| Formula | Space group | Case | Theory | Remark | Result |
|---|---|---|---|---|---|
| LaZnGa3 | I-4m2 | - | BEEF-vdW | - | electronic density of states near the Fermi level (within about 0.4 eV) 0.358 states/eV per atom |
| Ca2In8Ga | Cmmm | - | LDA | - | electronic density of states near the Fermi level (within about 0.4 eV) 0.467 states/eV per atom |
| Ca$_{6}$Al$_{2}$O | C2/m | neutral aluminum vacancy (VAl), supercell of 36 atoms | PBEsol | - | electronic density of states near the Fermi level (within about 0.4 eV) 0.686 states/eV per atom |
| Sr2PdNiAs4 | Pm | Ag substituting for Pd, 1 in 4 | PBEsol | doubtful: the average over energy may be far from the value at the Fermi level itself, and can even change the other way | electronic density of states near the Fermi level (within about 0.4 eV) 0.414 states/eV per atom |
| Ti4ZnAl11 | P4mm | V substituting for Ti (site 1 of 4), 25% V | rSCAN | - | electronic density of states near the Fermi level (within about 0.4 eV) 0.354 states/eV per atom |
| W$_{2}$Si | Fddd | - | r2SCAN+SOC | - | electronic density of states near the Fermi level (within about 0.4 eV) 0.469 states/eV per atom |
| Sc$_{3}$Rh$_{2}$Al | P4/mmm | neutral rhodium-on-scandium antisite defect (RhSc) (next to 4 Al, 4 Rh and 6 Sc), supercell of 24 atoms | PBEsol | - | electronic density of states near the Fermi level (within about 0.4 eV) 0.560 states/eV per atom |
| W$_{3}$VS$_{6}$Se$_{2}$ | Imm2 | - | r2SCAN+D3(BJ) | - | electronic density of states near the Fermi level (within about 0.4 eV) 0.295 states/eV per atom |
| La$_{2}$Cu$_{4}$Ga$_{3}$Sn | C222 | silicon dopant on a gallium site (SiGa) (5-fold site), 1 in every 9 substituted | HSE06 | - | electronic density of states near the Fermi level (within about 0.4 eV) 0.405 states/eV per atom |
| Zr$_{4}$PtGa | I422 | - | HSE06 | - | electronic density of states near the Fermi level (within about 0.4 eV) 0.826 states/eV per atom |
| Co$_{3}$N | P6$_{3}$22 | bromine dopant on a nitrogen site (BrN), 1 in every 6 substituted | HSE06 | doubtful: the cell isn't fully relaxed | electronic density of states near the Fermi level (within about 0.4 eV) 0.219 states/eV per atom; spin polarisation of the electronic states near the Fermi level -58.99 %; total spin moment m$_{s}$ of the cell 34 μ_B; largest on-site spin moment 2.109 μ_B |
| Zr$_{2}$Co$_{3}$Si$_{4}$ | P2$_{1}$/c | - | r²SCAN | - | electronic density of states near the Fermi level (within about 0.4 eV) 0.507 states/eV per atom |
| Ni$_{3}$Au$_{2}$Zn$_{3}$ | P$\bar{4}$m2 | - | SCAN | - | electronic density of states near the Fermi level (within about 0.4 eV) 0.566 states/eV per atom |
| B2 CoSi | - | indium dopant on a cobalt site (InCo), with 12.5% indium | WC | - | electronic density of states near the Fermi level (within about 0.4 eV) 0.768 states/eV per atom; largest on-site spin moment 0.000 μ_B |
| Hf$_{2}$NbS$_{3}$Te$_{3}$ | P3m1 | antimony dopant on a tellurium site (SbTe) (site 2 of 3), 1 in every 12 substituted | rev-vdW-DF2 | - | electronic density of states near the Fermi level (within about 0.4 eV) 0.445 states/eV per atom |
| Ca$_{2}$PtAuN | P4/mmm | neutral platinum vacancy (VPt), supercell of 30 atoms | PBEsol | - | electronic density of states near the Fermi level (within about 0.4 eV) 0.462 states/eV per atom |
| Hf$_{4}$ZrSe$_{5}$Te$_{5}$ | P3m1 | neutral selenium vacancy (VSe) (site 3 of 5), supercell of 45 atoms | SCAN+rVV10 | - | electronic density of states near the Fermi level (within about 0.4 eV) 0.309 states/eV per atom |
| Zr$_{6}$RuBi$_{2}$ | P31m | - | PBEsol | - | electronic density of states near the Fermi level (within about 0.4 eV) 0.919 states/eV per atom |
| Y$_{2}$BiO$_{2}$ | I4/mmm | indium dopant on a bismuth site (InBi), with 20% indium | TM | - | electronic density of states near the Fermi level (within about 0.4 eV) 0.223 states/eV per atom |
| Nb2CN | Imm2 | S substituting for N, 25% S | PBEsol | - | electronic density of states near the Fermi level (within about 0.4 eV) 0.454 states/eV per atom |
| HfZr$_{5}$NbN$_{7}$ | R3m | neutral hafnium-on-zirconium antisite defect (HfZr) (site 1 of 5), supercell of 42 atoms | TM | - | electronic density of states near the Fermi level (within about 0.4 eV) 0.334 states/eV per atom |
| CoNi$_{3}$GeSi$_{3}$ | Pmm2 | - | PBEsol | - | electronic density of states near the Fermi level (within about 0.4 eV) 0.247 states/eV per atom |
| TaTi3C4 | Pm-3m | - | HSE06 | - | electronic density of states near the Fermi level (within about 0.4 eV) 0.194 states/eV per atom |
| RuCoPbO6 | P312 | - | PBEsol | - | electronic density of states near the Fermi level (within about 0.4 eV) 0.556 states/eV per atom; spin polarisation of the electronic states near the Fermi level 12.31 %; largest on-site spin moment 0.538 μ_B |